Within r2SCAN on HSE06 geometries, Ga on Sn's site next to In on Sn's site in rutile SnO2 (P42/mnm) (charge -1, spin 1/2, about Cs symmetry, nucleus: Sn with 6 O at 2.05 to 2.09 Å, 3.61 Å from the atom with the most spin) (remark: the isotropic part lacks core polarization) is found to have an isotropic ¹¹⁹Sn hyperfine coupling constant A_iso of 31.9 MHz and a ¹¹⁹Sn dipolar hyperfine coupling T (A∥ = a_iso + 2T) of -0.41 MHz.
The ligand transfer F* + B(CH3)3 → CH3* + BF(CH3)2, which hands CH3 to a top Al atom (originally bonded to 2 O and 2 F) on F-terminated α-Al₂O₃(0001) (10.2 F/nm²) (1.37 nm² cell) was studied in transition-state theory on HSE06-D3(BJ)//r2SCAN+rVV10 (remark: r2SCAN+rVV10 missed its lab check on barriers; the products lie above the transition state; the starting site has a lower form), where its log10 of the reaction rate per free site (s⁻¹) from the gas at 1 Torr and 150 °C equals -1.0, its log10 of the reaction rate per free site (s⁻¹) from the gas at 1 Torr and 250 °C equals -0.8, its log10 of the reaction rate per free site (s⁻¹) from the gas at 1 Torr and 350 °C equals -0.6, its log10 of the rate coefficient in s⁻¹ for crossing the activation barrier from the adsorbed state, 150 °C equals 7.6, its log10 of the rate coefficient in s⁻¹ for crossing the activation barrier from the adsorbed state, 250 °C equals 8.4 and its log10 of the rate coefficient in s⁻¹ for crossing the activation barrier from the adsorbed state, 350 °C equals 8.9.
Within HSE06 on r2SCAN geometries, a Ga atom (bonded to 4 O; 3.00 Å from the defect) at interstitial H (charge +1; as a hydroxyl; nearest metals Zn at 2.4 Å, In at 2.6 Å, In at 2.7 Å, Zn at 2.9 Å and Zn at 3.0 Å) in a-InGaZnO (In:Ga:Zn = 1:1:2) (remark: such values missed their lab check; a learned potential made the glass) is found to have a ⁷¹Ga QCC (C_Q) of -17.0 MHz.
Within r2SCAN molecular dynamics, the recoil ejection of Br from the surface of initially clean asymmetric-dimer Si(100)-p(2×2) with HBr added to a coverage of 6.8 × 10¹⁴ cm⁻² (kick along the outward normal to the Br atom, which has 1 Br-Si bond to the surface and is outermost, 1.18 nm² cell at 0 K, one trajectory after a recoil of 4.076 eV, the departing fragment being the kicked atoms with any ligands that hung on them, less any that have broken away) (remark: may be off, as the trajectory didn't conserve energy well) is found to have a height gained by the departing fragment at t = 583.79 fs of 3.51 angstrom and a height gained by the departing fragment at t = 823.59 fs of 4.00 angstrom.
Within r2SCAN, C11b MoSi₂ (112)[11̄0] symmetric tilt grain boundary containing interstitial F (one solute atom per 0.82 nm²) (remark: not checked against measurements; on the faces it's nearly two separate defects) is found to have a Rice-Wang embrittlement energy per solute atom, signed negative for embrittlers and positive for cohesion enhancers, solute not redistributed after cleavage of -2.91 eV, a work of separation with solute minus that without, per area (solute not moved to another surface site after cleavage) of -0.57 J m⁻² and an E_seg^FS of an interstitial solute from bulk MoSi₂, solute kept at its as-cleaved position (negative = bound) of -5.99 eV.
A complex of a gallium substitutional on silicon and a beryllium substitutional on silicon in 4H-silicon carbide (in its lowest form at each charge) was studied in HSEsol (remark: the spin is unsure; not checked against measurements), where its relaxation volume at charge -1, Fermi level at the top of the valence band equals 3.2 Å³, its trace of the relaxation volume tensor for q = -1, EF at the CBM equals 2.8 Å³, its ∂E^f/∂ε_biax, (001) plane, tensile ε > 0, q = -1, EF = VBM equals 15 meV/%, its rate of change of the formation energy with uniaxial-stress tensile strain along [100], q = -1, Fermi energy at the valence band edge, lowest value over orientations equals -55 meV/% and its max. dE_f/dε over orientations (uniaxial stress ∥ [100], tensile ε > 0, q = -1, EF = E_VBM) equals 106 meV/%.
An ordered alloy formed by replacing 1 out of every 8 N atoms with Te in AlN (aluminum nitride) (P6₃mc) (wurtzite structure, neutral Al8N7Te cell of symmetry P3m1, in tension along [0001], other stresses relaxed) was studied in HSE06 on r2SCAN geometries (remark: the structure may change to another form before the highest stress; on a coarse k-mesh that may miss the band edges), where its band gap at the r2SCAN peak stress (highest occupied to lowest unoccupied level, zero if the solute adds carriers) equals 0.46 eV.
Within HSE06 ΔSCF on r2SCAN+rVV10 geometries, a surface Zn atom (bonded to 3 O, and to O of the adsorbate; 1.4 Å below the adsorbate-free surface's top heavy atom) beside intact adsorbed acetylacetone (enol) on (0001) face of wurtzite-structure ZnO after hydroxylation, carrying 5.6 OH bridges per nm² (coverage 0.92 per nm²) (remark: the slab has an unscreened polarization field; the slab's own field lowers the top's lines by roughly 0.2 eV against the substrate's; its calibration, in a metal, may not carry over; at best metastable, as a reacted form is lower; a bond of the surface opens) is found to have a Zn 2p3/2 binding energy (referenced to the vacuum level of the adsorbate-free surface, calibrated to one measured line) of 1024.51 eV.
A surface C atom (bonded to 3 H, and to O of the adsorbate; 3.1 Å above the adsorbate-free surface's top heavy atom) beside reacted RuO4 (turned into CH3O4Ru (with CH3 from the slab, on Si)) on SiO₂(101) (α-cristobalite, 4.9 Si–CH₃ nm⁻²) (coverage 0.61 per nm²) was studied in r2SCAN on r2SCAN+rVV10 geometries (remark: other products may be lower), where its Bader effective charge of carbon in the ground state equals 0.47 e and its Bader charge of C with the core hole (hole charge included) equals -0.59 e.
Within r2SCAN+rVV10, a surface F atom (bonded to 2 Hf; 1.4 Å below the adsorbate-free surface's top heavy atom) beside intact adsorbed Hf(NEtMe)4 on fluorinated (1̄11) facet of m-HfO₂ (θ_F = 18.3 nm⁻²) (coverage 0.76 per nm²) (remark: the surface is metastable, as it has a lower form; a bond of the surface opens) is found to have a shortest F–Hf bond length of 2.04 angstrom and a maximum bond distance r_max(F–Hf) of 2.16 angstrom.
Within r2SCAN, an unsupported (100) film with a thickness of 1.75 nm, made of CoSi (cobalt monosilicide) (P2₁3) (32 atomic layers, both faces Co/Si-terminated and cut 0.87 Å above the next Co/Si layer, with 5.2 F atoms/nm² adsorbed in an ordered layer on the top face, 300 K, current along the more conductive in-plane <100> axis, by projection on atomic spheres) (remark: magnetic here, unlike the bulk, perhaps spuriously; functionals differ widely on its moments) is found to have a layer-resolved ballistic conductance fraction (layer 18 from the top, Si plane) of 0.2 %, a layer-resolved ballistic conductance fraction (layer 19 from the top, Si plane) of 0.2 %, a layer-resolved ballistic conductance fraction (layer 20 from the top, Co plane) of 3.2 %, a layer-resolved ballistic conductance fraction (layer 21 from the top, Co plane) of 4.7 %, a layer-resolved ballistic conductance fraction (layer 22 from the top, Si plane) of 0.3 % and a layer-resolved ballistic conductance fraction (layer 23 from the top, Si plane) of 0.3 %.
Within rev-vdW-DF2, the elementary step Al(CH₃)₂Cl* → Al(CH₃)₂* + Cl* on the Al termination of RuAl(100) at 13.0 nm⁻² F precoverage (1.07 nm² cell) (remark: this method missed its lab check on clean surfaces' barriers; the layer rearranges into a higher form than its reference, and a lower one may exist; any barrier to entering the layer is left out) is found to have an ETS − E(gas-phase reactant) of -1.11 eV.
Within r2SCAN with HSE06 band edges, Cu on Al's site in Ga7AlAs8 (F-43m) (an ordered alloy) (remark: spin-orbit coupling matters here, and is left out; less sure for a partly filled d or f shell; this method missed its lab check) is found to have a double acceptor level (−2/−1) above Ev of 0.60 eV and a double acceptor level (−2/−1) below Ec of 0.88 eV.
Within HISS, a Si dangling bond (backed by two Si and one O) with Al in place of the Si near the interface of HfO2/SiO2 on Si(001) (0.5 Å into the Si from interface 4, the lower (001) face of Si against SiO2) (remark: one site in one model; shallow levels aren't counted) is found to have a stable charge q for EV ≤ EF ≤ EC of Si of 0.00 e.
Within HSE06 ΔSCF on r2SCAN geometries, an O atom (of a hydroxyl; neighbours Ga at 2.01 Å (which has 5 O), In at 2.13 Å (5 O), In at 2.44 Å (6 O); H at 0.982 Å; 0.98 Å from the defect) at interstitial H (charge -1; as a hydroxyl; nearest metals Ga at 2.3 Å, Ga at 2.5 Å, In at 2.6 Å, Ga at 2.6 Å and In at 2.9 Å) in amorphous In-Ga-O with In:Ga = 1:1 (remark: a learned potential made the glass; metals trap two of the electrons, and in HSE06 such forms are almost never as stable as charge +1; includes a lasting rearrangement of the glass; without the cell's charged background, about 0.2 eV higher per unit of positive charge) is found to have an O 1s binding energy relative to the average for oxygen in the defect-free film of 0.85 eV.
the reaction of H₃PO₄ with TaO(OH)₂–OTaO(OH)₂ (model compound for Ta₂O₅) that cleaves the Ta–O linkage in aqueous solution (no further explicit waters, etchant at 1 mol/L, a path on which the metal first binds the new group) was studied in ωB97M-V/C-PCM//B3LYP-D4 (remark: this method missed its lab check; the change with temperature is unreliable; the metal has fewer neighbors than in many solids, so may react far more easily than its film; the metal may hold too few waters; ωB97M-V's barriers on metals are below measured ones; forms with a further bridge, which can be much lower, were left out), where its log₁₀(k_TST/s⁻¹) per bond (80 °C, [etchant] = 1 M) equals -0.3 and its log₁₀(k_TST/s⁻¹) per bond (160 °C, [etchant] = 1 M) equals 2.0.
A complex of a lanthanum substitutional on zirconium and a carbon substitutional on oxygen in ordered Hf₀.₅Zr₀.₅O₂ (Pc) (polar orthorhombic phase, Hf and Zr in alternate (001) planes, charge 0, spin 1/2, on the O site with 1 Hf and 2 Zr at a mean 2.11 Å, about C1 symmetry, nucleus: Zr with 7 O at 2.00 to 2.45 Å and 1 C at 2.18 Å, 2.18 Å from the atom with the most spin) was studied in DD-PBE0 on HSE06 geometries (remark: the isotropic part is numerically unsure by about 3 MHz; the isotropic part lacks core polarization), where its isotropic component of the ⁹¹Zr hyperfine tensor equals -8.38 MHz.
Within rev-vdW-DF2, the reaction Ni(Me-amd)* → Ni* + Me-amd* on Si-terminated NiSi2(111) precovered with 5.2 CH3 per nm² (1.15 nm² cell, Me-amd: N,N'-dimethylacetamidinate) (remark: the barrier may be too high, as the path starts above the reactants' lowest state; the saddle has no imaginary mode on a rigid slab) is found to have a Ni-N bond length in the transition state (breaking bond) of 2.38 angstrom, a net charge on the adsorbate at the saddle point (Bader partitioning) of -1.03 e and a ΔZPE‡ (forward) of -0.05 eV.
Within rev-vdW-DF2, Al(CH₃)₃_ad on the IrAl(110) facet terminated by both Al and Ir and already bearing PF₃ at a surface density of 2.9 nm⁻² (1.02 nm² cell) (remark: this method missed its lab check on clean surfaces; a bond is so stretched that an adsorbate may be little more than its pieces; an adsorbed state may be short-lived) is found to have an adsorption energy E_ads (negative = bound) of -1.41 eV and a change in adsorbate binding energy from the clean surface (positive = weakened, negative = strengthened) of 0.40 eV.
a 5-layer MoSe₂ slab with the stacking sequence AbA-BcB-AbA-CaC-AbA (sites lettered from the bottom, anions in capitals) was studied in rev-vdW-DF2 (remark: not checked against measurements), where its average electrostatic potential at the atoms of layer 2 relative to those of layer 1 (layers numbered from the bottom) equals -40.8 mV, its average electrostatic potential at the atoms of layer 3 relative to those of layer 2 (layers numbered from the bottom) equals 52.1 mV, its average electrostatic potential at the atoms of layer 4 relative to those of layer 3 (layers numbered from the bottom) equals 52.8 mV and its average electrostatic potential at the atoms of layer 5 relative to those of layer 4 (layers numbered from the bottom) equals -61.4 mV.
An unsupported (101̄0) film with a thickness of 0.51 nm, made of Ti (titanium) (P6₃/mmc) (4 atomic layers, both faces Ti-terminated and cut 0.85 Å above the next layer, 300 K, current along [1-210]) was studied in RPBE on rescaled r2SCAN geometries (remark: not checked against measurements; a lower magnetic state may have been missed; functionals differ widely on its moments), where its ballistic conductance divided by width (Gb/W) equals 7.14 G₀/nm, its area-specific ballistic conductance G_bal/A equals 1.08 ×10¹⁵ S/m², its ratio of ballistic conductance per cross-sectional area to that of the bulk equals 1.74, its fraction of bulk conductivity at the same constant scattering time equals 1.51 and its percentage of ballistic conductance carried by majority-spin electrons equals 63 %.
SiH3Cl adsorbed on Ru/Si-terminated CsCl-type RuSi(110) precovered with 3.1 PF3 per nm² (0.97 nm² cell) was studied in rev-vdW-DF2 (remark: this method missed its lab check on clean surfaces; it may split as it lands; an adsorbed state may be short-lived), where its change in adsorbate binding energy from the clean surface (positive = weakened, negative = strengthened) equals 0.36 eV.
Within r2SCAN+rVV10, the etch step (*N)3Si(NH2) + HF(g) + HF(g) → (*N)3SiF + HF(g) + NH3(g) (HF replacing NH2, with a second HF as the proton's relay) on amorphous Si3N4 with 4.3 NH2 and 4.3 NH per nm² (at a site where one Si atom starts bonded to N at 1.73, N at 1.73, N at 1.79, N at 1.79 Å, 1.16 nm² cell) (remark: this method missed its lab check on barriers; a higher saddle may lie on the way; its edge-sharing tetrahedra may be unusually reactive; one patch of a glass that a learned potential made; one site of one small amorphous model; the saddle covers only a later part of the step; the surface is metastable, as it has a lower form) is found to have an activation energy from the adsorbed state of 0.78 eV, a TS energy relative to separated reactants of -1.12 eV and a highest overall barrier between any state and a later state, with the desorption step counted of 0.95 eV.
An O atom (neighbours In at 2.10 Å (which has 5 O), In at 2.14 Å (5 O), In at 2.19 Å (5 O); 3.18 Å from the defect) at an O vacancy (charge +2; the missing O was bonded to 3 In; nearest metals In at 2.3 Å, In at 2.5 Å, In at 3.2 Å, In at 3.6 Å and In at 3.7 Å) in amorphous In-Zn-O with In:Zn = 5:1 was studied in r2SCAN with a full core hole (remark: such values missed their lab check; a learned potential made the glass; includes a lasting rearrangement of the glass), where its O K-edge absorption onset shift relative to the same atom without the defect equals -0.64 eV and its O K-edge absorption centroid shift relative to the same atom without the defect equals 0.36 eV.
Within r2SCAN, a Zn atom (bonded to 4 O; 3.13 Å from the defect) at an O vacancy holding one H (charge +1; as H on metal; the missing O was bonded to 4 Zn; nearest metals Zn at 1.8 Å, Zn at 1.8 Å, Zn at 2.0 Å, Zn at 2.4 Å and Zn at 3.1 Å) in amorphous In-Zn-O with In:Zn = 1:2 (remark: not checked against measurements; a learned potential made the glass; without the cell's charged background, about 0.2 eV higher per unit of positive charge; with the core hole its sign may differ) is found to have an initial-state chemical shift of the Zn 1s binding energy from its mean in the defect-free film of 0.12 eV and a Zn 1s BE shift (initial state only, same atom, defective minus pristine) of -0.04 eV.
Within LAK on r2SCAN geometries, an O atom (bonded to 2 In and 1 Ga; 3.75 Å from the defect) at an O vacancy (charge +2; the missing O was bonded to 2 In and 2 Ga; nearest metals In at 2.0 Å, Ga at 2.3 Å, Ga at 2.4 Å, In at 2.5 Å and In at 3.5 Å) in amorphous In-Ga-O with In:Ga = 1:2 (remark: such values missed their lab check; a learned potential made the glass) is found to have a ¹⁷O quadrupole coupling constant (C_Q) of 4.05 MHz.
Within PBEsol with a finer k-mesh on r2SCAN+rVV10 geometries, an orthorhombic (Pca2_1) ZrO₂(001) ferroelectric capacitor with Ti-terminated TiB₂(0001) electrodes at zero bias (8 cation planes thick, AlB2-type TiB2 strained to fit the film, abrupt single-domain model, polarization counted from cubic fluorite) (remark: the same calculation in HSE06 missed its lab check; the film became distorted at an interface) is found to have a φBn at the interface where P points from the electrode into the film of 0.66 eV, an electron barrier Φe at the interface with positive bound polarization charge of 0.33 eV, a hole Schottky barrier height with polarization pointing away from the interface of 3.18 eV and a p-type SBH (polarization into the interface) of 3.51 eV.
Within ωB97X-D3(BJ), the gas-phase abstraction Ru(cymene)(tmm) + CH₃ → Ru(cyclo[C(CH(CH₃)₂)CHCHC(CH₂)CHCH])(tmm) + CH₄ (cymene: p-cymene, tmm: trimethylenemethane) is found to have an entropy change from separated reactants to the transition state on the doublet potential energy surface at 298 K and 1 bar of -147.0 J/(mol K) and a ΔE_ZPE (doublet TS minus separated reactants) of -2.0 kJ mol⁻¹.
a vacant O site near the amorphous Al₂O₃/monolayer MoS₂ interface (5.3 Å into the amorphous Al2O3 from interface 2, at a site bonded to 3 Al) was studied in HSE06+D3(BJ) (remark: one site in one model; shallow levels aren't counted; a nearby site is lower; a lower state of another sort isn't counted; a lower structure may be missing), where its thermodynamically stable charge state over the entire 1L-MoS₂ band gap equals 2 e.
The reaction WF6 → WF5* + F* (dissociative adsorption) on clean InAs(110) (1.57 nm² cell) was studied in r2SCAN+rVV10, where its ZPE correction to the activation barrier, relative to the adsorbed state equals -0.02 eV, its zero-point energy correction to the transition-state energy relative to the separated reactants equals 0.00 eV, its change in the pre-reaction adsorption energy on including ZPE equals 0.02 eV and its zero-point correction to ΔE_rxn, from the separated reactants to the product equals -0.03 eV.
Within PBEsol on HSE06 geometries, Pd on Zr's site in monoclinic ZrO2 (P21/c) (charge -3, spin 1/2, about C1 symmetry, nucleus: Zr with 7 O at 2.06 to 2.32 Å, 2.93 Å from the atom with the most spin) (remark: hardly checked against measurements for such a metal; the isotropic part lacks core polarization) is found to have an axial hyperfine parameter b of ⁹¹Zr (defined by A∥ = a + 2b) of -0.30 MHz.
Within r2SCAN, hafnium at the coincidence-lattice interface of copper (111) with the titanium-terminated (111) face of TiN (one solute atom per 0.66 nm², matched at 4:3 surface cells, rotated by 30°, TiN strained by -2.4% and -2.4%) (remark: this method missed its lab check; an idealized interface, with no sites tried inside the TiN; the conductor would break within itself first) is found to have a change in Griffith work of interfacial separation per solute atom (Rice-Wang, negative if embrittling), solute on the copper fracture surface of -0.05 eV and a solute-induced change in work of separation, with the solute on the Cu side after fracture of -0.01 J m⁻².